First-principles data

SrMg2Zn9 (R-3m) | DFT (r2SCAN) | absorptive part of the interband relative permittivity at 0.5 eV 107 | absorptive part of the interband relative permittivity at 0.75 eV 73 | absorptive part of the interband relative permittivity at 1 eV 59 | absorptive part of the interband relative permittivity at 1.25 eV 44 | absorptive part of the interband relative permittivity at 1.5 eV 37 | absorptive part of the interband relative permittivity at 2 eV 37
InGa3Al (C2/m) | DFT (r2SCAN) | absorptive part of the interband relative permittivity at 3 eV 8.4 | absorptive part of the interband relative permittivity at 5 eV 1.9
Sc3NiCu2Al3 (P-62m) | DFT (r2SCAN) | absorptive part of the interband relative permittivity at 0.5 eV 27 | absorptive part of the interband relative permittivity at 0.75 eV 50 | absorptive part of the interband relative permittivity at 1 eV 27 | absorptive part of the interband relative permittivity at 1.25 eV 30 | absorptive part of the interband relative permittivity at 1.5 eV 28 | absorptive part of the interband relative permittivity at 2 eV 22
Co1 Ga5 Mg1 (P4/mmm) | DFT (r2SCAN) | absorptive part of the interband relative permittivity at 0.5 eV 55 | absorptive part of the interband relative permittivity at 0.75 eV 40 | absorptive part of the interband relative permittivity at 1 eV 36 | absorptive part of the interband relative permittivity at 1.25 eV 51 | absorptive part of the interband relative permittivity at 1.5 eV 54 | absorptive part of the interband relative permittivity at 2 eV 32
CeAg2Ge2 (I4/mmm) | DFT (r2SCAN) | absorptive part of the interband relative permittivity at 3 eV 13 | absorptive part of the interband relative permittivity at 5 eV 8.7
Ca6 Ge1 Zn5 (Cmmm) | DFT (r2SCAN) | absorptive part of the interband relative permittivity at 0.5 eV 86 | absorptive part of the interband relative permittivity at 0.75 eV 34 | absorptive part of the interband relative permittivity at 1 eV 23 | absorptive part of the interband relative permittivity at 1.25 eV 17 | absorptive part of the interband relative permittivity at 1.5 eV 12 | absorptive part of the interband relative permittivity at 2 eV 9.5
Mo3 Ta2 (P4/mmm) | DFT (r2SCAN) | absorptive part of the interband relative permittivity at 3 eV 20 | absorptive part of the interband relative permittivity at 5 eV 18
ScPd14Cu (P4/mmm) | DFT (r2SCAN) | absorptive part of the interband relative permittivity at 0.5 eV 110 | absorptive part of the interband relative permittivity at 0.75 eV 69 | absorptive part of the interband relative permittivity at 1 eV 49 | absorptive part of the interband relative permittivity at 1.25 eV 39 | absorptive part of the interband relative permittivity at 1.5 eV 29 | absorptive part of the interband relative permittivity at 2 eV 18